Calculated properties

| compound | symmetry | case | functional | remark | result |
|---|---|---|---|---|---|
| Ag1 Cl6 Te1 | Fm-3m, No. 225 | - | HSE06 hybrid DFT | - | computed energy band gap 0.00 eV |
| Li1 Pb1 Yb1 | - | thin (11-20)-oriented layer, thickness ~10 Å, Au replacing the outermost Li atoms | DFT (PBEsol) | - | average nearest-neighbor distance ⟨d$_{NN}$⟩ 2.863 Å; distance between the outermost atomic planes 7.843 Å; nearest-neighbour distance from a substitution site to the rest of the slab 2.840 Å |
| hexagonal diamond Si | P63/mmc | (10-11) surface, 7.3 Å film, hydrogen-capped | DFT (PBEsol) | - | γ (relative to bulk and molecular H$_2$) 0.319 J/m2 |
| Au1 Ba2 N1 | R-3m, No. 166 | - | MACE-MPA-0+D3(BJ) (machine-learned potential) | without LO-TO splitting | highest Γ-point phonon frequency 285 cm^-1 |
| Ag2 Al4 Cu1 Ir1 | P3m1, No. 156 | neutral Ir-on-Al antisite (next to 3 Ir), 32-atom simulation cell, with respect to the elemental phases | DFT-LDA | doubtful: it includes the strain energy of another functional's geometry | defect formation energy 1.43 eV |
| Au1 V5 | Cmmm, No. 65 | neutral vanadium-on-Au antisite, Au-rich case, periodic cell with 24 atoms | DFT (PBEsol) | - | defect formation energy 0.02 eV |
| InGa3P2As2 | Amm2 | Sn substituting for As, 1 in 8 | PET-OMat-S (machine-learned potential) | - | energy of substitution 1.49 eV |
| Rh2PtSn | P4/mmm | neutral Pt vacancy, 32-atom cell | r2SCAN meta-GGA | - | average outward relaxation of the first-neighbor shell around the defect -0.026 Å; greatest distance moved by any host atom 0.059 Å |